At the MACE-MPA-0 (machine-learned potential) level, an atomically thin sheet of Mo3SeS2Te3 shows an enthalpy of mixing from the two-dimensional end members MoSTe and MoSeTe of the same structure type of 3.229 meV/atom.